C6H8MnN2O4S in Cmcm
functional: r2SCAN+rVV10
occupation n_2p per C atom: 2.8
DOS-weighted average of E − E_VBM over occupied C 2p states: -5.60 eV
occupation n_2p per O atom: 4.9
DOS-weighted average of E − E_VBM over occupied O 2p states: -4.99 eV
occupation n_3p per S atom: 1.2
DOS-weighted average of E − E_VBM over occupied S 3p states: -8.19 eV

SnCo2P in #59
functional: DFT (r2SCAN)
occupation n_3d per Co atom: 8.0
centre of gravity of the occupied Co 3d states with respect to the Fermi energy: -2.21 eV
occupation n_5s per Sn atom: 1.5
centre of gravity of the occupied Sn 5s states with respect to the Fermi energy: -7.83 eV
occupation n_5p per Sn atom: 2.6
centre of gravity of the occupied Sn 5p states with respect to the Fermi energy: -3.96 eV

RhNa3O4 in #13
functional: DFT (r2SCAN)
occupation n_4d per Rh atom: 6.8
centre of gravity of the occupied Rh 4d states with respect to the Fermi energy: -4.17 eV
occupation n_2p per O atom: 5.0
centre of gravity of the occupied O 2p states with respect to the Fermi energy: -2.95 eV

WLi2O4(IV)
functional: DFT (r2SCAN)
occupation n_5d per W atom: 3.1
DOS-weighted average of E − E_VBM over occupied W 5d states: -3.90 eV
occupation n_2p per O atom: 5.0
DOS-weighted average of E − E_VBM over occupied O 2p states: -2.05 eV

IrInGa in Pnma
functional: DFT (r2SCAN)
occupation n_5d per Ir atom: 8.1
centre of gravity of the occupied Ir 5d states with respect to the Fermi energy: -2.77 eV
occupation n_5s per In atom: 1.0
centre of gravity of the occupied In 5s states with respect to the Fermi energy: -5.93 eV
occupation n_5p per In atom: 1.9
centre of gravity of the occupied In 5p states with respect to the Fermi energy: -4.05 eV

Ca4GeP in #123
functional: DFT (r2SCAN)
occupation n_4s per Ge atom: 1.7
centre of gravity of the occupied Ge 4s states with respect to the Fermi energy: -8.22 eV
occupation n_4p per Ge atom: 4.5
centre of gravity of the occupied Ge 4p states with respect to the Fermi energy: -1.82 eV
occupation n_3p per P atom: 4.9
centre of gravity of the occupied P 3p states with respect to the Fermi energy: -3.19 eV

La2Pt4AgSi3 in P-4m2
functional: DFT (r2SCAN)
occupation n_4d per Ag atom: 9.7
centre of gravity of the occupied Ag 4d states with respect to the Fermi energy: -5.14 eV
occupation n_3p per Si atom: 2.8
centre of gravity of the occupied Si 3p states with respect to the Fermi energy: -3.78 eV

In3Sc2Ca in #123
functional: DFT (r2SCAN)
occupation n_3d per Sc atom: 1.9
centre of gravity of the occupied Sc 3d states with respect to the Fermi energy: -1.71 eV
occupation n_5s per In atom: 1.3
centre of gravity of the occupied In 5s states with respect to the Fermi energy: -5.84 eV
occupation n_5p per In atom: 2.5
centre of gravity of the occupied In 5p states with respect to the Fermi energy: -2.38 eV

Zn3Rh2NiZr3 in #189
functional: DFT (r2SCAN)
occupation n_3d per Zn atom: 9.9
centre of gravity of the occupied Zn 3d states with respect to the Fermi energy: -7.25 eV

Al2Ga8Ag3 in #12
functional: DFT (r2SCAN)
occupation n_4d per Ag atom: 9.7
centre of gravity of the occupied Ag 4d states with respect to the Fermi energy: -5.53 eV
occupation n_4s per Ga atom: 1.2
centre of gravity of the occupied Ga 4s states with respect to the Fermi energy: -6.12 eV
occupation n_4p per Ga atom: 2.1
centre of gravity of the occupied Ga 4p states with respect to the Fermi energy: -3.91 eV

HgSn3SbAs in P21/m
functional: r2SCAN+rVV10
occupation n_5s per Sb atom: 1.7
centre of gravity of the occupied Sb 5s states with respect to the Fermi energy: -9.33 eV
occupation n_5p per Sb atom: 3.4
centre of gravity of the occupied Sb 5p states with respect to the Fermi energy: -3.29 eV
occupation n_4s per As atom: 1.7
centre of gravity of the occupied As 4s states with respect to the Fermi energy: -10.91 eV

Sn2InAg5 in #139
functional: DFT (r2SCAN)
occupation n_5s per Sn atom: 1.6
centre of gravity of the occupied Sn 5s states with respect to the Fermi energy: -7.21 eV
occupation n_5p per Sn atom: 3.0
centre of gravity of the occupied Sn 5p states with respect to the Fermi energy: -3.33 eV

ordered Ga0.5Al0.5Sb in #160
functional: r2SCAN+rVV10
occupation n_5p per Sb atom: 3.5
DOS-weighted average of E − E_VBM over occupied Sb 5p states: -2.78 eV

CeFeP2O8 in #147
functional: r2SCAN+U
occupation n_5d per Ce atom: 1.0
DOS-weighted average of E − E_VBM over occupied Ce 5d states: -4.48 eV
occupation n_4f per Ce atom: 1.2
DOS-weighted average of E − E_VBM over occupied Ce 4f states: -0.17 eV
occupation n_3d per Fe atom: 5.6
DOS-weighted average of E − E_VBM over occupied Fe 3d states: -7.40 eV

Rh5Ho8C12 in #12
functional: DFT (r2SCAN)
occupation n_5d per Ho atom: 1.9
centre of gravity of the occupied Ho 5d states with respect to the Fermi energy: -3.63 eV
occupation n_4d per Rh atom: 8.2
centre of gravity of the occupied Rh 4d states with respect to the Fermi energy: -2.70 eV
occupation n_2p per C atom: 3.1
centre of gravity of the occupied C 2p states with respect to the Fermi energy: -5.26 eV

Mn4VTa in #216
functional: DFT (r2SCAN)
occupation n_5d per Ta atom: 4.2
centre of gravity of the occupied Ta 5d states with respect to the Fermi energy: -2.31 eV
occupation n_3d per V atom: 3.8
centre of gravity of the occupied V 3d states with respect to the Fermi energy: -1.73 eV
occupation n_3d per Mn atom: 5.8
centre of gravity of the occupied Mn 3d states with respect to the Fermi energy: -2.46 eV

NaInCl2F2 in P2/c
functional: DFT (r2SCAN)
occupation n_5s per In atom: 0.7
DOS-weighted average of E − E_VBM over occupied In 5s states: -5.11 eV
occupation n_5p per In atom: 0.7
DOS-weighted average of E − E_VBM over occupied In 5p states: -2.80 eV
occupation n_3p per Cl atom: 5.4
DOS-weighted average of E − E_VBM over occupied Cl 3p states: -1.39 eV

Y7CoI12 in R-3
functional: r2SCAN+rVV10
occupation n_4d per Y atom: 2.0
occupation n_3d per Co atom: 7.8
DOS-weighted average of E − E_VBM over occupied Co 3d states: -1.65 eV
occupation n_5p per I atom: 5.3
DOS-weighted average of E − E_VBM over occupied I 5p states: -4.24 eV

AgIrLa2Ge4 in #38
functional: DFT (r2SCAN)
occupation n_5d per La atom: 2.1
centre of gravity of the occupied La 5d states with respect to the Fermi energy: -2.44 eV
occupation n_4f per La atom: 0.2
centre of gravity of the occupied La 4f states with respect to the Fermi energy: -1.70 eV
occupation n_5d per Ir atom: 8.0
centre of gravity of the occupied Ir 5d states with respect to the Fermi energy: -2.97 eV

GaTa2B in #194
functional: DFT (r2SCAN)
occupation n_5d per Ta atom: 3.9
centre of gravity of the occupied Ta 5d states with respect to the Fermi energy: -2.85 eV
occupation n_4s per Ga atom: 1.2
centre of gravity of the occupied Ga 4s states with respect to the Fermi energy: -6.34 eV
occupation n_4p per Ga atom: 2.2
centre of gravity of the occupied Ga 4p states with respect to the Fermi energy: -2.93 eV

PbNa4Ge2Te6 in #5
functional: r2SCAN+rVV10
occupation n_6s per Pb atom: 2.0
DOS-weighted average of E − E_VBM over occupied Pb 6s states: -7.20 eV
occupation n_6p per Pb atom: 1.8
occupation n_4s per Ge atom: 1.4
DOS-weighted average of E − E_VBM over occupied Ge 4s states: -9.14 eV
occupation n_4p per Ge atom: 2.5

BiGaSr2As in #11
functional: r2SCAN+rVV10
occupation n_4s per Ga atom: 1.3
centre of gravity of the occupied Ga 4s states with respect to the Fermi energy: -6.85 eV
occupation n_4p per Ga atom: 2.4
occupation n_6s per Bi atom: 1.7
centre of gravity of the occupied Bi 6s states with respect to the Fermi energy: -11.20 eV
occupation n_6p per Bi atom: 3.9

PtLaGe in #44
functional: DFT (r2SCAN)
occupation n_5d per La atom: 2.1
centre of gravity of the occupied La 5d states with respect to the Fermi energy: -3.06 eV
occupation n_4f per La atom: 0.2
centre of gravity of the occupied La 4f states with respect to the Fermi energy: -2.19 eV
occupation n_5d per Pt atom: 8.9
centre of gravity of the occupied Pt 5d states with respect to the Fermi energy: -3.51 eV

RuMnCr2N in #38
functional: DFT (r2SCAN)
occupation n_3d per Cr atom: 4.9
centre of gravity of the occupied Cr 3d states with respect to the Fermi energy: -2.25 eV
occupation n_3d per Mn atom: 5.5
centre of gravity of the occupied Mn 3d states with respect to the Fermi energy: -2.92 eV
occupation n_4d per Ru atom: 7.4
centre of gravity of the occupied Ru 4d states with respect to the Fermi energy: -2.21 eV

Ir2RhCoLa8 in #10
functional: DFT (r2SCAN)
occupation n_5d per La atom: 2.1
centre of gravity of the occupied La 5d states with respect to the Fermi energy: -1.93 eV
occupation n_4f per La atom: 0.2
centre of gravity of the occupied La 4f states with respect to the Fermi energy: -2.08 eV
occupation n_3d per Co atom: 8.0
centre of gravity of the occupied Co 3d states with respect to the Fermi energy: -1.67 eV

Cs3Ca2InCl9 in P-3m1
functional: r2SCAN+rVV10
occupation n_5p per Cs atom: 6.0
DOS-weighted average of E − E_VBM over occupied Cs 5p states: -8.92 eV
occupation n_5s per In atom: 1.3
DOS-weighted average of E − E_VBM over occupied In 5s states: -4.23 eV
occupation n_5p per In atom: 1.2
occupation n_3p per Cl atom: 5.7

CsPrC2O6 in #2
functional: DFT (r2SCAN)
occupation n_5p per Cs atom: 6.0
DOS-weighted average of E − E_VBM over occupied Cs 5p states: -6.22 eV
occupation n_5d per Pr atom: 1.1
DOS-weighted average of E − E_VBM over occupied Pr 5d states: -3.49 eV
occupation n_2p per C atom: 1.4
DOS-weighted average of E − E_VBM over occupied C 2p states: -5.67 eV

Ti2CSb in #166
functional: DFT (r2SCAN)
occupation n_5p per Sb atom: 3.6
centre of gravity of the occupied Sb 5p states with respect to the Fermi energy: -3.88 eV

ordered Pd7Sb0.5As0.5 in #38
functional: DFT (r2SCAN)
occupation n_4s per As atom: 1.7
centre of gravity of the occupied As 4s states with respect to the Fermi energy: -11.62 eV
occupation n_4p per As atom: 3.2
centre of gravity of the occupied As 4p states with respect to the Fermi energy: -4.93 eV

Ga2IrRhLa in #129
functional: DFT (r2SCAN)
occupation n_5d per La atom: 1.9
centre of gravity of the occupied La 5d states with respect to the Fermi energy: -2.92 eV
occupation n_4f per La atom: 0.2
centre of gravity of the occupied La 4f states with respect to the Fermi energy: -1.95 eV
occupation n_4d per Rh atom: 8.4
centre of gravity of the occupied Rh 4d states with respect to the Fermi energy: -2.49 eV

Au2ZnSiTe4 in #121
functional: r2SCAN+rVV10
occupation n_5d per Au atom: 9.7
centre of gravity of the occupied Au 5d states with respect to the Fermi energy: -4.30 eV
occupation n_3d per Zn atom: 10
centre of gravity of the occupied Zn 3d states with respect to the Fermi energy: -7.87 eV
occupation n_3p per Si atom: 2.5
occupation n_5s per Te atom: 1.8

K3PrTm2Se6 in C2/m
functional: r2SCAN+rVV10
occupation n_3p per K atom: 6.0
DOS-weighted average of E − E_VBM over occupied K 3p states: -13.15 eV
occupation n_5d per Pr atom: 1.8
occupation n_5d per Tm atom: 1.8
occupation n_4p per Se atom: 4.9
DOS-weighted average of E − E_VBM over occupied Se 4p states: -1.55 eV